Compound & System & Theory & Remark & Zn 1s XPS binding energy shift (initial-state approximation) referenced to the mean of all Zn sites in the defect-free film [eV] & Change in the atom's initial-state Zn 1s binding energy on introducing the defect [eV] \\
\hline
low-density a-InGaZnO$_4$ model with ρ = 5.24 g·cm⁻³ & Zn atom (bonded to 4 O; 3.86 Å from the defect) at an O vacancy holding one H (charge -1; as H on metal; the missing O was bonded to 1 In, 1 Ga and 1 Zn; nearest metals In at 1.5 Å, Ga at 1.7 Å, Zn at 1.9 Å, Zn at 3.4 Å and Zn at 3.4 Å) & DFT-r2SCAN & not checked against measurements; a learned potential made the glass; metals trap two of the electrons, and in HSE06 such forms are almost never as stable as charge +1; without the cell's charged background, about 0.2 eV higher per unit of positive charge; with the core hole its sign may differ & 0.26 & 0.04 \\